Relaxed structures from a DFT study of W substituting for Ni at the (101) twin boundary in MnP-type NiSi

They can include metastable forms and reference structures, such as a clean host or a free molecule. Learned potentials proposed many of the starting structures, and made any amorphous part.

A slab (111 Ni, 112 Si and 1 W atoms), relaxed in r2SCAN with the first 40 atoms held:
224
Lattice="6.6893 7.5588 0 -6.6893 7.5588 0 0 0 38.27" pbc="T T F"
Ni -0.835 4.032 16.086
Ni -0.835 11.591 16.086
Ni 2.51 3.987 16.232
Si -2.513 5.596 16.167
Si 0.843 5.596 16.166
Si 4.176 5.596 16.167
Ni 2.51 11.546 16.232
Si 0.843 13.155 16.166
Ni -5.717 7.916 16.297
Ni -2.641 7.917 16.297
Ni 0.972 7.916 16.297
Ni 4.048 7.916 16.297
Ni -2.233 2.606 17.647
Ni 0.563 2.605 17.648
Ni -2.233 10.165 17.647
Ni 0.563 10.163 17.648
Si -0.835 8.24 17.679
Si 5.854 8.24 17.679
Si -4.179 8.942 17.774
Si 2.51 8.942 17.774
Si -4.178 5.164 18.203
Si 2.511 5.164 18.203
Si -0.835 4.461 18.295
Ni -2.232 6.383 18.331
Ni 0.562 6.382 18.329
Ni 4.457 6.383 18.331
Si -0.835 12.02 18.295
Ni 0.562 13.941 18.329
Ni -2.638 4.144 19.686
Ni 0.971 4.143 19.681
Ni -2.638 11.704 19.686
Ni 0.971 11.702 19.681
Si 0.845 1.825 19.814
Ni -4.18 7.777 19.752
Ni 2.509 7.777 19.752
Si -2.514 9.383 19.81
Si 0.845 9.383 19.814
Si 4.175 9.383 19.81
Ni -0.833 7.823 19.89
Ni 5.856 7.823 19.89
Ni -0.835 3.483 6.493
Ni 2.509 3.48 6.497
Si -4.18 5.721 6.549
Si 2.511 5.721 6.549
Ni -5.849 7.279 6.548
Ni -2.512 7.28 6.549
Ni 0.842 7.279 6.548
Ni 4.18 7.279 6.549
Ni -0.835 11.04 6.493
Ni 2.509 11.039 6.497
Si -0.835 5.726 6.551
Si -0.835 13.282 6.551
Si -0.835 1.274 7.085
Si -4.181 8.832 7.094
Si -0.835 8.831 7.086
Si 2.51 8.832 7.094
Si -2.506 3.148 7.88
Si 0.835 3.148 7.88
Si -2.506 10.706 7.88
Si 0.835 10.706 7.88
Si -2.506 6.268 8.539
Si 0.837 6.268 8.538
Si 4.184 6.268 8.539
Si 0.836 13.827 8.539
Ni -0.835 4.716 8.749
Ni 2.51 4.717 8.748
Ni -0.835 12.274 8.749
Ni 2.509 12.276 8.748
Ni 0.831 0.974 8.788
Ni -2.503 8.533 8.788
Ni 0.832 8.533 8.789
Ni 4.188 8.533 8.788
Ni -4.18 6.922 10.15
Ni 2.51 6.922 10.15
Ni -2.508 3.211 10.178
Ni 0.836 3.211 10.178
Ni -0.835 6.919 10.156
Ni 5.854 6.919 10.156
Ni -2.508 10.769 10.178
Ni 0.836 10.77 10.178
Si -0.837 1.619 10.32
Si -4.181 9.183 10.303
Si -0.837 9.178 10.319
Si 2.509 9.183 10.303
Si -0.834 4.714 10.988
Si 2.511 4.719 10.983
Si -0.834 12.272 10.988
Si 2.511 12.278 10.983
Si -5.854 6.637 11.705
Si -2.505 6.638 11.705
Si 0.836 6.638 11.704
Si 4.184 6.638 11.705
Si 0.837 2.176 12.283
Si -2.505 9.734 12.283
Si 0.837 9.735 12.283
Si 4.184 9.734 12.283
Ni -4.18 8.157 12.445
Ni 2.51 8.157 12.445
Ni -0.833 8.156 12.487
Ni 5.856 8.156 12.488
Ni -2.512 4.43 12.55
Ni 0.845 4.431 12.551
Ni -2.512 11.989 12.551
Ni 0.845 11.99 12.551
Ni -0.836 2.787 13.848
Ni -0.836 10.346 13.848
Ni -4.18 10.383 13.854
Ni 2.509 10.383 13.854
Ni -5.858 6.643 13.975
Ni -2.504 6.643 13.975
Ni 0.832 6.643 13.975
Ni 4.186 6.643 13.975
Si -0.835 5.077 14.112
Si -0.835 12.636 14.112
Si -4.18 5.074 14.173
Si 2.509 5.074 14.173
Si -4.18 8.181 14.673
Si 2.51 8.181 14.674
Si -0.835 8.145 14.798
Si 5.854 8.145 14.798
Si 0.835 2.522 15.405
Si -2.506 10.081 15.405
Si 0.834 10.081 15.405
Si 4.183 10.081 15.405
Si -2.504 6.312 20.575
Si 0.838 6.307 20.568
Si 4.185 6.309 20.572
Si 0.83 13.866 20.57
Si -0.832 4.373 21.179
Si -0.834 11.931 21.182
Si 2.509 4.408 21.305
Si 2.507 11.969 21.304
Si -4.187 8.862 21.806
Si 2.516 8.865 21.806
Si -0.842 1.308 21.865
Si -0.825 8.865 21.864
Ni -2.504 2.873 22.011
Ni 0.83 2.871 22.009
Ni -2.503 10.426 21.997
Ni 0.836 10.43 22.009
Ni -4.191 6.613 22.123
Ni -0.824 6.577 22.128
Ni 2.512 6.613 22.125
Ni -0.839 14.137 22.131
Ni -5.87 8.218 23.441
Ni -2.51 8.206 23.411
Ni 0.869 8.219 23.441
Ni 4.176 8.226 23.445
Ni -0.821 4.376 23.492
Ni 2.516 4.381 23.537
Ni -0.837 11.939 23.497
Ni 2.497 11.935 23.534
Si -2.505 5.939 23.653
Si 0.847 5.964 23.697
Si 4.185 5.968 23.689
Si 0.827 13.524 23.698
Si -2.505 2.869 24.283
Si 0.839 2.865 24.28
Si -2.505 10.405 24.254
Si 0.831 10.424 24.281
Si -4.187 8.496 24.958
Si -0.824 8.488 24.955
Si 2.515 8.51 25.031
Si 5.851 8.504 25.026
Si -0.815 5.405 25.639
Si -4.201 5.413 25.653
Si 2.529 5.411 25.662
Ni -2.507 6.979 25.731
Si -0.853 12.962 25.651
Ni 2.536 3.148 25.835
Ni -0.833 3.156 25.849
Ni -5.872 6.99 25.831
Ni 0.855 6.99 25.83
Ni 4.183 7.006 25.811
Ni -0.861 10.704 25.831
Ni 2.507 10.718 25.855
Ni -2.505 4.741 27.189
Ni 0.879 4.797 27.224
Ni -4.187 8.435 27.194
Ni -0.825 8.435 27.195
Ni 0.796 12.357 27.226
Ni -0.824 0.96 27.308
Ni 4.186 4.768 27.263
Ni 2.501 8.519 27.308
Si 0.852 2.523 27.39
Si 0.823 10.082 27.392
Si -2.506 10.07 27.474
Si 4.184 10.078 27.483
Si -2.505 6.916 27.941
Si 4.184 7.001 28.046
Si -5.847 6.988 28.18
Si 0.834 6.987 28.178
Si -4.21 5.011 28.781
Si -0.803 5.012 28.779
Si 2.535 5.124 28.856
Si -0.858 12.684 28.859
Si -4.183 9.437 29.183
Si -0.83 9.437 29.183
Si -0.806 2.062 29.414
Si 2.481 9.621 29.415
Ni 0.975 3.507 29.489
Ni 0.701 11.067 29.49
Ni -2.506 3.608 29.607
Ni -3.93 7.212 29.66
Ni -1.083 7.213 29.66
Ni 2.659 7.31 29.684
Ni 5.707 7.31 29.685
W -2.507 11.065 29.966
Si 4.183 5.926 30.878
Ni -0.432 5.095 30.972
Ni 2.109 12.653 30.975
Ni 2.044 5.239 31.1
Si -2.506 5.8 31.064
Si -5.78 7.131 31.09
Si 0.769 7.13 31.091
Si -2.506 8.642 31.052
Ni -0.367 12.8 31.103
Ni -4.641 9.126 31.289
Ni -0.372 9.125 31.289
Si 4.183 9.5 31.341
Ni -0.351 1.477 31.498
Ni 2.026 9.037 31.499
Si 0.835 3.393 31.82
Si 0.838 10.953 31.822

A slab (111 Ni, 112 Si and 1 W atoms), relaxed in r2SCAN with the first 40 atoms held:
224
Lattice="6.6893 7.5588 0 -6.6893 7.5588 0 0 0 38.27" pbc="T T F"
Ni -0.835 4.032 16.086
Ni -0.835 11.591 16.086
Ni 2.51 3.987 16.232
Si -2.513 5.596 16.167
Si 0.843 5.596 16.166
Si 4.176 5.596 16.167
Ni 2.51 11.546 16.232
Si 0.843 13.155 16.166
Ni -5.717 7.916 16.297
Ni -2.641 7.917 16.297
Ni 0.972 7.916 16.297
Ni 4.048 7.916 16.297
Ni -2.233 2.606 17.647
Ni 0.563 2.605 17.648
Ni -2.233 10.165 17.647
Ni 0.563 10.163 17.648
Si -0.835 8.24 17.679
Si 5.854 8.24 17.679
Si -4.179 8.942 17.774
Si 2.51 8.942 17.774
Si -4.178 5.164 18.203
Si 2.511 5.164 18.203
Si -0.835 4.461 18.295
Ni -2.232 6.383 18.331
Ni 0.562 6.382 18.329
Ni 4.457 6.383 18.331
Si -0.835 12.02 18.295
Ni 0.562 13.941 18.329
Ni -2.638 4.144 19.686
Ni 0.971 4.143 19.681
Ni -2.638 11.704 19.686
Ni 0.971 11.702 19.681
Si 0.845 1.825 19.814
Ni -4.18 7.777 19.752
Ni 2.509 7.777 19.752
Si -2.514 9.383 19.81
Si 0.845 9.383 19.814
Si 4.175 9.383 19.81
Ni -0.833 7.823 19.89
Ni 5.856 7.823 19.89
Ni -0.835 3.484 6.492
Ni 2.509 3.481 6.495
Si -4.181 5.721 6.547
Si -0.835 5.727 6.55
Si 2.511 5.722 6.547
Ni -5.85 7.28 6.547
Ni -2.513 7.28 6.547
Ni 0.842 7.28 6.547
Ni 4.18 7.28 6.547
Ni -0.835 11.04 6.492
Ni 2.509 11.039 6.495
Si -0.835 13.282 6.549
Si -0.835 1.275 7.084
Si -4.182 8.833 7.093
Si -0.836 8.831 7.085
Si 2.51 8.832 7.093
Si -2.506 3.149 7.879
Si 0.835 3.148 7.879
Si -2.506 10.707 7.879
Si 0.836 10.706 7.879
Si -2.507 6.268 8.538
Si 0.837 6.269 8.537
Si 4.184 6.268 8.538
Si 0.836 13.827 8.537
Ni -0.835 4.717 8.748
Ni 2.51 4.717 8.747
Ni -0.835 12.275 8.748
Ni 2.509 12.276 8.747
Ni 0.831 0.975 8.787
Ni -2.503 8.534 8.787
Ni 0.832 8.534 8.787
Ni 4.188 8.534 8.787
Ni -4.18 6.922 10.149
Ni 2.51 6.922 10.149
Ni -2.508 3.211 10.177
Ni 0.836 3.212 10.177
Ni -0.835 6.92 10.155
Ni 5.854 6.92 10.155
Ni -2.508 10.77 10.177
Ni 0.836 10.77 10.177
Si -0.837 1.619 10.319
Si -4.181 9.183 10.303
Si -0.837 9.178 10.319
Si 2.509 9.183 10.303
Si -0.834 4.714 10.987
Si 2.511 4.719 10.982
Si -0.834 12.272 10.987
Si 2.511 12.278 10.982
Si -5.854 6.638 11.704
Si -2.505 6.638 11.704
Si 0.836 6.638 11.704
Si 4.184 6.638 11.704
Si 0.837 2.176 12.282
Si -2.505 9.734 12.283
Si 0.837 9.735 12.282
Si 4.184 9.734 12.283
Ni -4.179 8.158 12.445
Ni 2.51 8.158 12.445
Ni -2.512 4.431 12.55
Ni -0.834 8.156 12.487
Ni 5.856 8.156 12.487
Ni 0.845 4.431 12.55
Ni -2.512 11.989 12.55
Ni 0.845 11.99 12.55
Ni -0.836 2.787 13.848
Ni -0.836 10.346 13.848
Ni -4.18 10.383 13.854
Ni 2.509 10.383 13.853
Ni -5.858 6.643 13.975
Ni -2.504 6.643 13.975
Ni 0.832 6.643 13.974
Ni 4.186 6.643 13.975
Si -0.835 5.077 14.112
Si -0.835 12.636 14.112
Si -4.18 5.074 14.173
Si 2.509 5.074 14.173
Si -4.18 8.181 14.673
Si 2.51 8.181 14.673
Si -0.835 8.146 14.797
Si 5.854 8.145 14.797
Si 0.834 2.522 15.405
Si -2.506 10.081 15.405
Si 0.834 10.081 15.405
Si 4.183 10.08 15.405
Si -2.504 6.31 20.572
Si 0.834 6.307 20.569
Si 4.185 6.31 20.572
Si 0.834 13.867 20.569
Si -0.833 4.371 21.179
Si -0.833 11.931 21.181
Si 2.507 4.407 21.302
Si 2.509 11.968 21.3
Si -4.181 8.863 21.813
Si 2.511 8.86 21.813
Si -0.834 1.304 21.87
Si -0.835 8.866 21.869
Ni -2.503 2.868 22.008
Ni 0.831 2.868 22.013
Ni -2.504 10.428 22.009
Ni 0.834 10.428 22.009
Ni -4.182 6.613 22.121
Ni -0.834 6.578 22.128
Ni 2.506 6.61 22.121
Ni -0.831 14.137 22.127
Ni -2.514 8.221 23.44
Ni 0.844 8.216 23.446
Ni 4.178 8.21 23.439
Ni -0.832 4.372 23.49
Ni 2.507 4.372 23.528
Ni -5.844 8.22 23.452
Ni -0.826 11.937 23.492
Ni 2.508 11.934 23.527
Si 4.187 5.95 23.67
Si -2.502 5.954 23.668
Si 0.835 5.96 23.686
Si 0.837 13.524 23.688
Si -2.505 2.853 24.273
Si 0.829 2.862 24.285
Si -2.504 10.423 24.277
Si 0.842 10.42 24.278
Si -4.177 8.507 25.026
Si -0.83 8.494 25.008
Si 2.507 8.5 25.02
Si 5.852 8.485 25.02
Si -4.171 5.413 25.622
Si -0.835 5.393 25.635
Si 2.494 5.409 25.625
Si -0.829 12.968 25.645
Ni -0.848 3.138 25.848
Ni 2.506 3.148 25.85
Ni -5.842 6.999 25.829
Ni -2.5 6.992 25.771
Ni 0.83 6.987 25.824
Ni 4.168 6.986 25.777
Ni -0.832 10.707 25.835
Ni 2.522 10.704 25.845
Ni -2.522 4.734 27.196
Ni 0.847 4.773 27.191
Ni 4.155 4.768 27.17
Ni 0.882 12.348 27.173
Ni -4.164 8.524 27.302
Ni -0.814 8.471 27.281
Ni 2.493 8.481 27.293
Ni 5.847 8.482 27.29
Si 0.82 2.497 27.426
Si -2.467 10.08 27.441
Si 0.836 10.061 27.403
Si 4.171 10.054 27.485
Si -2.507 6.941 28
Si 4.155 6.946 28.018
Si -5.801 7.01 28.161
Si 0.829 6.96 28.169
Si -0.849 5.031 28.745
Si -0.788 12.656 28.687
Si 2.49 5.037 28.795
Si -4.179 5.065 28.784
Si -0.866 9.505 29.438
Si 2.468 9.529 29.435
Si -4.084 9.635 29.409
Ni 0.804 11.084 29.402
Si -0.88 1.942 29.451
Ni 0.758 3.484 29.454
Ni -2.377 11.214 29.486
Ni -2.523 3.584 29.635
Ni -1 7.197 29.633
Ni 5.735 7.21 29.59
Ni 2.633 7.181 29.682
Ni -3.974 7.28 29.662
Si -2.518 5.881 30.912
Si 4.278 5.928 30.851
Ni -0.338 12.693 30.94
Ni -0.479 5.043 30.979
Ni 2.129 12.591 30.984
Si 0.807 6.924 31.106
Si -5.745 7.046 31.091
W 2.323 4.522 31.175
Ni -4.765 9.153 31.417
Si 4.073 9.514 31.377
Ni -0.57 1.128 31.548
Ni 1.966 8.834 31.513
Ni -0.576 8.92 31.541
Si -2.635 10.079 31.504
Si 0.772 10.722 31.66
Si 0.32 3.116 31.815

A slab (112 Ni and 112 Si atoms), relaxed in r2SCAN with the first 40 atoms held:
224
Lattice="6.6893 7.5588 0 -6.6893 7.5588 0 0 0 38.27" pbc="T T F"
Ni -0.835 4.032 16.086
Ni -0.835 11.591 16.086
Ni 2.51 3.987 16.232
Si -2.513 5.596 16.167
Si 0.843 5.596 16.166
Si 4.176 5.596 16.167
Ni 2.51 11.546 16.232
Si 0.843 13.155 16.166
Ni -5.717 7.916 16.297
Ni -2.641 7.917 16.297
Ni 0.972 7.916 16.297
Ni 4.048 7.916 16.297
Ni -2.233 2.606 17.647
Ni 0.563 2.605 17.648
Ni -2.233 10.165 17.647
Ni 0.563 10.163 17.648
Si -0.835 8.24 17.679
Si 5.854 8.24 17.679
Si -4.179 8.942 17.774
Si 2.51 8.942 17.774
Si -4.178 5.164 18.203
Si 2.511 5.164 18.203
Si -0.835 4.461 18.295
Ni -2.232 6.383 18.331
Ni 0.562 6.382 18.329
Ni 4.457 6.383 18.331
Si -0.835 12.02 18.295
Ni 0.562 13.941 18.329
Ni -2.638 4.144 19.686
Ni 0.971 4.143 19.681
Ni -2.638 11.704 19.686
Ni 0.971 11.702 19.681
Si 0.845 1.825 19.814
Ni -4.18 7.777 19.752
Ni 2.509 7.777 19.752
Si -2.514 9.383 19.81
Si 0.845 9.383 19.814
Si 4.175 9.383 19.81
Ni -0.833 7.823 19.89
Ni 5.856 7.823 19.89
Ni -0.835 3.483 6.493
Ni 2.509 3.48 6.497
Si -4.18 5.721 6.549
Si 2.51 5.721 6.549
Ni -5.849 7.279 6.548
Ni -2.511 7.28 6.549
Ni 0.841 7.28 6.548
Ni 4.179 7.28 6.549
Ni -0.835 11.041 6.493
Ni 2.509 11.039 6.497
Si -0.835 5.725 6.551
Si -0.835 13.283 6.551
Si -0.835 1.274 7.085
Si -4.181 8.833 7.094
Si -0.836 8.832 7.086
Si 2.509 8.832 7.094
Si -2.506 3.148 7.88
Si 0.835 3.148 7.88
Si -2.506 10.707 7.88
Si 0.835 10.706 7.88
Si -2.506 6.268 8.539
Si 0.837 6.268 8.539
Si 4.183 6.268 8.539
Si 0.837 13.827 8.539
Ni -0.835 4.716 8.749
Ni 2.51 4.717 8.748
Ni -0.835 12.275 8.749
Ni 2.51 12.276 8.748
Ni 0.831 0.975 8.788
Ni -2.503 8.533 8.788
Ni 0.832 8.533 8.788
Ni 4.187 8.533 8.788
Ni -4.18 6.922 10.15
Ni 2.509 6.922 10.15
Ni -2.508 3.211 10.178
Ni 0.836 3.211 10.178
Ni -0.835 6.919 10.156
Ni 5.854 6.92 10.156
Ni -2.508 10.77 10.178
Ni 0.836 10.77 10.178
Si -0.837 1.619 10.32
Si -4.181 9.183 10.303
Si -0.837 9.178 10.32
Si 2.508 9.183 10.303
Si -0.834 4.714 10.988
Si 2.511 4.719 10.983
Si -0.834 12.272 10.988
Si 2.511 12.278 10.983
Si -5.854 6.637 11.704
Si -2.505 6.638 11.705
Si 0.835 6.638 11.704
Si 4.184 6.638 11.705
Si 0.837 2.176 12.283
Si -2.505 9.734 12.283
Si 0.837 9.735 12.283
Si 4.184 9.734 12.283
Ni -4.18 8.157 12.446
Ni 2.51 8.158 12.445
Ni -0.834 8.156 12.488
Ni 5.856 8.156 12.488
Ni -2.512 4.43 12.55
Ni 0.845 4.431 12.551
Ni -2.512 11.989 12.55
Ni 0.845 11.99 12.551
Ni -0.836 2.787 13.848
Ni -0.836 10.346 13.848
Ni -4.18 10.383 13.854
Ni 2.509 10.383 13.854
Ni -5.858 6.643 13.975
Ni -2.504 6.643 13.975
Ni 0.832 6.643 13.975
Ni 4.186 6.643 13.975
Si -0.835 5.077 14.112
Si -0.836 12.636 14.112
Si -4.18 5.074 14.173
Si 2.51 5.074 14.173
Si -4.18 8.181 14.673
Si 2.51 8.181 14.674
Si -0.835 8.146 14.798
Si 5.854 8.145 14.798
Si 0.835 2.522 15.405
Si -2.506 10.081 15.405
Si 0.834 10.081 15.405
Si 4.183 10.08 15.405
Si -2.504 6.311 20.572
Si 0.834 6.308 20.569
Si 4.184 6.311 20.571
Si 0.834 13.868 20.569
Si -0.831 4.372 21.181
Si -0.835 11.933 21.178
Si 2.508 4.409 21.301
Si 2.508 11.969 21.301
Si -4.18 8.861 21.813
Si 2.51 8.865 21.81
Si -0.835 1.307 21.867
Si -0.836 8.865 21.867
Ni -2.503 2.873 22.008
Ni 0.833 2.869 22.009
Ni -2.504 10.427 22.008
Ni 0.83 10.432 22.003
Ni -4.182 6.611 22.124
Ni -0.832 6.577 22.13
Ni 2.506 6.614 22.119
Ni -0.835 14.137 22.128
Ni -5.85 8.22 23.449
Ni -2.511 8.218 23.44
Ni 0.846 8.22 23.438
Ni 4.178 8.222 23.435
Ni -0.825 4.381 23.494
Ni 2.507 4.375 23.526
Ni -0.831 11.94 23.489
Ni 2.505 11.94 23.528
Si -2.501 5.952 23.672
Si 0.842 5.968 23.695
Si 4.182 5.956 23.668
Si 0.832 13.525 23.692
Si -2.502 2.866 24.276
Si 0.835 2.863 24.278
Si -2.507 10.419 24.274
Si 0.834 10.421 24.271
Si -4.183 8.503 25.017
Si -0.821 8.489 25.007
Si 2.505 8.514 25.007
Si 5.85 8.496 25.017
Si -4.183 5.422 25.632
Si 2.503 5.406 25.628
Si -0.846 12.967 25.642
Si -0.812 5.407 25.654
Ni 2.508 3.146 25.847
Ni -0.831 3.155 25.843
Ni -5.86 7 25.827
Ni -2.501 6.992 25.762
Ni 0.853 6.989 25.843
Ni 4.166 6.994 25.77
Ni -0.838 10.71 25.83
Ni 2.508 10.718 25.842
Ni -2.518 4.751 27.178
Ni 0.89 4.804 27.224
Ni 4.137 4.767 27.187
Ni 0.851 12.364 27.184
Ni -4.192 8.503 27.285
Ni -0.808 8.461 27.273
Ni 2.496 8.508 27.273
Ni 5.862 8.488 27.289
Si 0.828 2.516 27.424
Si -2.483 10.058 27.42
Si 0.816 10.082 27.407
Si 4.197 10.073 27.446
Si -2.526 6.943 27.99
Si 4.153 6.957 27.996
Si -5.848 7.008 28.18
Si 0.882 6.984 28.211
Si -0.841 5.062 28.747
Si -0.821 12.668 28.716
Si -4.189 5.052 28.788
Si 2.502 5.059 28.934
Si 2.509 9.602 29.332
Si -0.868 1.958 29.445
Ni 0.752 3.531 29.425
Si -0.859 9.489 29.398
Si -4.134 9.612 29.379
Ni 0.78 11.086 29.44
Ni -2.377 11.167 29.462
Ni -2.496 3.604 29.585
Ni -1.02 7.211 29.611
Ni 5.644 7.226 29.635
Ni -3.994 7.26 29.654
Ni 2.724 7.283 29.69
Si 4.056 5.742 30.878
Si -2.5 5.821 30.896
Ni -0.367 5.166 30.985
Si 0.806 7.133 31.025
Ni 2.084 12.622 30.989
Ni -0.452 12.723 30.959
Ni 2.51 4.016 31.053
Si -5.814 7.046 31.057
Si 4.08 9.405 31.31
Ni -4.74 9.064 31.417
Ni 1.91 9.069 31.393
Si -2.622 9.856 31.445
Ni -0.518 1.213 31.549
Ni -0.557 8.962 31.514
Si 0.447 3.185 31.758
Si 0.61 10.863 31.761

A slab (111 Ni, 112 Si and 1 W atoms), relaxed in r2SCAN with the first 40 atoms held:
224
Lattice="6.6893 7.5588 0 -6.6893 7.5588 0 0 0 38.27" pbc="T T F"
Ni -0.835 4.032 16.086
Ni -0.835 11.591 16.086
Ni 2.51 3.987 16.232
Si -2.513 5.596 16.167
Si 0.843 5.596 16.166
Si 4.176 5.596 16.167
Ni 2.51 11.546 16.232
Si 0.843 13.155 16.166
Ni -5.717 7.916 16.297
Ni -2.641 7.917 16.297
Ni 0.972 7.916 16.297
Ni 4.048 7.916 16.297
Ni -2.233 2.606 17.647
Ni 0.563 2.605 17.648
Ni -2.233 10.165 17.647
Ni 0.563 10.163 17.648
Si -0.835 8.24 17.679
Si 5.854 8.24 17.679
Si -4.179 8.942 17.774
Si 2.51 8.942 17.774
Si -4.178 5.164 18.203
Si 2.511 5.164 18.203
Si -0.835 4.461 18.295
Ni -2.232 6.383 18.331
Ni 0.562 6.382 18.329
Ni 4.457 6.383 18.331
Si -0.835 12.02 18.295
Ni 0.562 13.941 18.329
Ni -2.638 4.144 19.686
Ni 0.971 4.143 19.681
Ni -2.638 11.704 19.686
Ni 0.971 11.702 19.681
Si 0.845 1.825 19.814
Ni -4.18 7.777 19.752
Ni 2.509 7.777 19.752
Si -2.514 9.383 19.81
Si 0.845 9.383 19.814
Si 4.175 9.383 19.81
Ni -0.833 7.823 19.89
Ni 5.856 7.823 19.89
Ni -0.835 3.482 6.493
Ni 2.509 3.48 6.497
Si -4.18 5.721 6.549
Si 2.51 5.721 6.549
Ni -5.849 7.279 6.548
Ni -2.511 7.28 6.549
Ni 0.841 7.279 6.548
Ni 4.179 7.28 6.549
Ni -0.835 11.041 6.493
Ni 2.509 11.039 6.497
Si -0.835 5.725 6.551
Si -0.835 13.283 6.551
Si -0.835 1.273 7.085
Si -4.181 8.832 7.094
Si -0.836 8.832 7.086
Si 2.509 8.832 7.095
Si -2.506 3.148 7.88
Si 0.835 3.147 7.88
Si -2.506 10.707 7.88
Si 0.835 10.706 7.88
Si -2.506 6.268 8.539
Si 0.837 6.268 8.539
Si 4.183 6.268 8.539
Si 0.837 13.827 8.539
Ni -0.835 4.716 8.749
Ni 2.51 4.717 8.748
Ni -0.835 12.275 8.749
Ni 2.51 12.276 8.748
Ni 0.831 0.975 8.789
Ni -2.503 8.533 8.788
Ni 0.832 8.533 8.789
Ni 4.187 8.533 8.788
Ni -4.18 6.922 10.15
Ni 2.51 6.922 10.15
Ni -2.508 3.211 10.178
Ni 0.836 3.211 10.178
Ni -0.835 6.919 10.156
Ni 5.854 6.92 10.156
Ni -2.508 10.77 10.178
Ni 0.836 10.77 10.178
Si -0.837 1.619 10.32
Si -4.181 9.183 10.303
Si -0.837 9.178 10.32
Si 2.508 9.183 10.303
Si -0.834 4.714 10.988
Si 2.511 4.719 10.983
Si -0.834 12.272 10.988
Si 2.511 12.278 10.983
Si -5.854 6.637 11.704
Si -2.505 6.638 11.705
Si 0.835 6.638 11.704
Si 4.184 6.638 11.705
Si 0.837 2.176 12.283
Si -2.505 9.734 12.283
Si 0.837 9.735 12.283
Si 4.184 9.734 12.283
Ni -4.179 8.157 12.446
Ni 2.51 8.157 12.445
Ni -0.834 8.156 12.488
Ni 5.856 8.156 12.488
Ni -2.512 4.431 12.551
Ni 0.845 4.431 12.551
Ni -2.512 11.989 12.551
Ni 0.845 11.99 12.551
Ni -0.836 2.787 13.848
Ni -0.836 10.346 13.848
Ni -4.18 10.383 13.854
Ni 2.509 10.383 13.854
Ni -5.858 6.643 13.975
Ni -2.504 6.643 13.975
Ni 0.832 6.643 13.975
Ni 4.186 6.643 13.975
Si -0.835 5.077 14.112
Si -0.835 12.636 14.112
Si -4.18 5.074 14.173
Si 2.51 5.074 14.173
Si -4.18 8.181 14.673
Si 2.51 8.181 14.673
Si -0.835 8.146 14.798
Si 5.854 8.145 14.798
Si 0.834 2.522 15.405
Si -2.506 10.081 15.405
Si 0.835 10.081 15.405
Si 4.183 10.08 15.405
Si -2.506 6.31 20.571
Si 0.831 6.308 20.569
Si 4.186 6.311 20.57
Si 0.837 13.867 20.57
Si -0.833 4.371 21.176
Si -0.834 11.931 21.175
Si 2.508 4.41 21.297
Si 2.508 11.966 21.307
Si -4.179 8.86 21.813
Si 2.507 8.866 21.808
Si -0.833 1.304 21.873
Si -0.836 8.862 21.873
Ni -2.502 2.87 22.007
Ni 0.835 2.868 22.009
Ni -2.505 10.427 22.006
Ni 0.829 10.43 22.009
Ni -4.18 6.612 22.124
Ni -0.837 6.575 22.128
Ni 2.506 6.614 22.115
Ni -0.832 14.135 22.126
Ni -2.513 8.212 23.442
Ni 4.167 8.22 23.433
Ni -0.828 4.373 23.484
Ni 2.506 4.369 23.52
Ni -5.842 8.213 23.452
Ni 0.851 8.223 23.451
Ni -0.831 11.935 23.482
Ni 2.507 11.939 23.538
Si -2.505 5.953 23.685
Si 0.842 5.961 23.67
Si 4.179 5.952 23.66
Si 0.837 13.521 23.69
Si -2.503 2.864 24.273
Si 0.838 2.854 24.279
Si -2.513 10.413 24.271
Si 0.833 10.43 24.284
Si -4.176 8.483 25.035
Si -0.83 8.499 25.012
Si 2.511 8.519 25.028
Si 5.846 8.497 25.008
Si -0.818 5.399 25.616
Si 2.506 5.394 25.624
Si -0.853 12.963 25.616
Si -4.18 5.431 25.657
Ni -0.839 3.144 25.834
Ni 2.512 3.13 25.847
Ni -5.873 6.995 25.835
Ni -2.486 6.989 25.797
Ni 0.849 6.989 25.8
Ni 4.168 6.992 25.756
Ni -0.853 10.71 25.832
Ni 2.521 10.722 25.859
Ni 0.851 4.738 27.159
Ni 4.158 4.718 27.172
Ni -2.472 4.777 27.178
Ni 0.813 12.388 27.172
Ni -4.158 8.467 27.309
Ni -0.815 8.489 27.281
Ni 5.813 8.486 27.277
Ni 2.51 8.558 27.306
Si 0.841 2.459 27.406
Si 0.814 10.103 27.392
Si -2.496 10.047 27.471
Si 4.189 10.116 27.487
Si 4.107 6.918 27.986
Si 0.885 6.95 28.076
Si -2.417 6.951 28.078
Si -5.918 7.01 28.185
Si -4.166 5.061 28.721
Si -0.89 12.651 28.742
Si -0.778 5.04 28.772
Si 2.498 5.031 28.787
Si -0.855 2.004 29.361
Ni 0.856 3.476 29.431
Si -4.163 9.504 29.437
Si -0.799 9.529 29.439
Ni 0.779 11.176 29.361
Si 2.462 9.73 29.487
Ni -2.483 3.632 29.629
Ni -4.054 7.2 29.61
Ni -0.749 7.205 29.646
Ni -2.506 11.117 29.602
Ni 5.556 7.254 29.673
W 2.595 7.314 29.888
Si -2.475 5.874 30.779
Ni 2.116 12.615 30.94
Ni 2.058 4.939 31.044
Ni -0.455 4.969 31.021
Si 4.175 5.68 30.964
Si -5.902 6.974 31.016
Ni -0.428 12.616 30.964
Si 4.143 8.962 31.131
Ni -0.36 1.339 31.432
Si -2.495 9.538 31.387
Si 0.725 6.838 31.526
Ni -4.59 8.806 31.519
Ni -0.41 8.849 31.536
Si 0.812 10.774 31.622
Si 0.886 3.136 31.748
Ni 1.981 8.87 31.795
